- alpha-quartz SiO2 (P3221), Re on Si's site, charge 0, spin 1/2, about C2 symmetry, nucleus: Si with 4 O at 1.60 to 1.63 Å, 3.13 Å from the atom with the most spin, mean of 2 alike: r2SCAN on HSE06 geometries (remark: the isotropic part lacks core polarization) isotropic hyperfine constant a(²⁹Si) -5.18 MHz, anisotropic part b of the silicon-29 hyperfine interaction (where A∥ = a + 2b) -0.87 MHz